DFT results

PBEsol gives stannite copper cadmium tin sulfide (-1% uniaxial strain along [110]) a total energy per atom referenced to zero strain of 0.536 meV/atom and a uniaxial stress (+ tensile, − compressive) of -0.757 GPa.
SevenNet-l3i5 (machine-learned potential) predicts that Au₃Cu in Pmmn, #59 (-1.6% biaxial strain in the (001) plane) has a total energy per atom referenced to zero strain of 3.129 meV/atom and a mean in-plane normal stress in the tension-positive convention of -1.883 GPa.
PET-OMat-S (machine-learned potential) gives CaPt₂Au₄ in I4/mmm, #139 (+1.2% uniaxial strain along [110]) a total energy per atom referenced to zero strain of 1.307 meV/atom and a uniaxial stress (+ tensile, − compressive) of 1.811 GPa.
CHGNet 0.3.0 (machine-learned potential) predicts that TaMoAuAl₅ in Pmm2, #25 (+1% biaxial strain in the (100) plane, other dimensions held) (remark: doubtful: it relaxed to a cell whose proportions differ from the given one's by over 8%) has a total energy per atom referenced to zero strain of 2.429 meV/atom and a mean in-plane normal stress in the tension-positive convention of 2.320 GPa.
PBEsol predicts that In₅GaP₄Sb₂ in Pmm2, #25 (+1.6% biaxial strain in the (010) plane, other dimensions held) has a total energy per atom referenced to zero strain of 5.497 meV/atom and a mean in-plane normal stress in the tension-positive convention of 2.010 GPa.
PBEsol gives InGaMgO₄ in R3m, #160 (+1.6% biaxial strain in the (0001) plane, other dimensions held) a total energy per atom referenced to zero strain of 6.323 meV/atom and a mean in-plane normal stress in the tension-positive convention of 5.559 GPa.
rev-vdW-DF2 predicts that Mo₂STe₃ in P3m1, #156 (+2% biaxial strain in the (0001) plane) has a total energy per atom referenced to zero strain of 9.360 meV/atom and a mean in-plane normal stress in the tension-positive convention of 3.165 GPa.
PBEsol gives CdGa3 in Cmmm (+2% uniaxial strain along [010]) (remark: doubtful) a total energy per atom referenced to zero strain of 1.404 meV/atom.
rVV10 gives Zr3Se2Te4 in P-3m1 (-2.25% biaxial strain in the (0001) plane) (remark: doubtful) a total energy per atom referenced to zero strain of 7.333 meV/atom.
vdW-DF2 gives trigonal selenium in P3₁21, #152 (+4.5% uniaxial strain along [11-20]) a total energy per atom referenced to zero strain of 2.028 meV/atom and a uniaxial stress (+ tensile, − compressive) of 0.488 GPa.
MACE-MPA-0 (machine-learned potential) gives TiMnCoGa in F4̄3m, #216 (-2.4% biaxial strain in the (001) plane) a total energy per atom referenced to zero strain of 8.472 meV/atom and a mean in-plane normal stress in the tension-positive convention of -4.177 GPa.
rigid-ion Morse (force field) gives barium dititanate in Pnma, #62 (+1.6% uniaxial strain along [010], other dimensions held) a total energy per atom referenced to zero strain of 2.171 meV/atom and a uniaxial stress (+ tensile, − compressive) of 3.042 GPa.
r2SCAN gives an isolated sheet of Pb₂SSe (+1.6% biaxial strain in its plane) a total energy per atom referenced to zero strain of 4.357 meV/atom and an average in-plane stress σ_2D (+ tensile, − compressive) of 0.923 N/m.
MACE-MPA-0 (machine-learned potential) gives K2BaIrO4 in I-4m2 (-2% biaxial strain in the (001) plane) a total energy per atom referenced to zero strain of 7.062 meV/atom and a mean in-plane normal stress in the tension-positive convention of -3.274 GPa.
r2SCAN predicts that Cs4RbCuSb2 in R-3m (-1% uniaxial strain along [1-100]) has a total energy per atom referenced to zero strain of 0.106 meV/atom and a uniaxial stress (+ tensile, − compressive) of -0.075 GPa.
PET-OMat-S (machine-learned potential) gives barium fluoride in P4/nmm, #129 (-1% uniaxial strain along [110]) a total energy per atom referenced to zero strain of 0.191 meV/atom and a uniaxial stress (+ tensile, − compressive) of -0.318 GPa.